Computed values

formula, symmetry, system, method, remark, result, measured
C6H5BrN2, "P-1, #2", -, PET-MAD-S 1.6+D3(BJ) (machine-learned potential), -, V/N 12.4 A^3/atom, -
Ag2GaLa4Mg, "R-3m, #166", -, PET-OMat-S (machine-learned potential), -, lowest optical phonon frequency at Γ (imaginary shown as negative) 35.28 cm-1, -
NiPt5Zn4, "P4/mmm, #123", -, rVV10, -, lowest optical phonon frequency at Γ (imaginary shown as negative) 38.08 cm-1, -
CsSbTe2, "R3m, #160", -, HSE06, -, heat of formation -0.56 eV atom⁻¹, -
Co5Fe2Ni5, "C2/m, #12", under biaxial strain of -1% in the (010) plane, r²SCAN, -, magnetic moment per atom 1.51 μB per atom, -
RbSc2Se4Tl, "P-6m2, #187", -, r²SCAN, -, mh* (harmonic average over directions) 0.602 m0, -
C2H6N10S2, "P-1, #2", -, optB86b-vdW, -, CBM effective mass 2.75 m0, -
CrNSc3, "Pm-3m, #221", -, MS2, not the ground state, V/N 17.8 A^3/atom, -
Mn8ReW3, "P3m1, #156", -, OFR2, -, spectral reflectance at 589 nm 66.28 %; index of refraction at 589 nm 2.975; extinction coefficient κ (λ = 589 nm) 4.415; index of refraction at 193 nm 1.005; extinction coefficient κ (λ = 193 nm) 2.729, -
FeMn3Ti4, "P4/mmm, #123", "+3% biaxial strain in (100), no Poisson relaxation", PBEsol, -, DOS near EF (about ±0.2 eV) 1.005 states/eV per atom; strain energy per atom 30.76 meV/atom; mean in-plane normal stress in the tension-positive convention 12.51 GPa, -
Sb4S3, R-3m, +2% biaxial strain in the (0001) plane, BEEF-vdW, -, strain energy per atom 4.175 meV/atom; mean in-plane normal stress in the tension-positive convention 1.277 GPa, -
CdLi2SiTe4, "I-42m, #121", uniaxial [001] strain of -1.5%, HSE06, -, avg. transverse strain εT 0.449 %, -
stannite-type CZSiS, -, -, r²SCAN, -, heat of formation -0.69 eV atom⁻¹, -
Pb2SSe2Zn, "I4mm, #107", -, PET-OMAD-S (machine-learned potential), -, V/N 24.4 A^3/atom, -
BeCu2GeSe4, "I-42m, #121", -, PBEsol, -, DOS near EF (about ±0.2 eV) 0.102 states/eV per atom, -
La2O6SnSr, "R-3, #148", -, HSE06, -, bulk elastic modulus 98 GPa, -
CaGa2S4, I4/m, -, TASK, doubtful, mh* (harmonic average over directions) 0.920 m0, -
SrPt2SiGe, I4mm, -, PBEsol, without LO-TO splitting, maximum zone-center phonon frequency (no LO-TO splitting) 309 cm-1, -
L12 lanthanum tristannide, "Pm-3m, #221", -, HSE06, -, DOS near EF (about ±0.2 eV) 0.488 states/eV per atom; Fermi velocity averaged over the Fermi surface 6.792 10⁵ m/s, -
lithium niobite (LiNbO2), "P6_3/mmc, #194", uniaxial [11-20] strain of -2.4%, r²SCAN, -, calculated Eg 1.68 eV, -
Ag8In3Sn, R3m, +2% uniaxial strain along [0001], HSE12, -, calculated Eg 0.00 eV, -
ε-tantalum(III) nitride, "P-62m, #189", uniaxial [1-100] strain of +1%, r²SCAN, -, calculated Eg 0.00 eV, "unstrained TaN (ε, hexagonal, P-62m): band gap 0 eV (a metal, no gap)"
NiSc3Zn2, "P4/mmm, #123", -, WC, -, DOS near EF (about ±0.2 eV) 0.756 states/eV per atom, -
CrRuP, Pnma, -, WC, -, calculated Eg 0.17 eV, -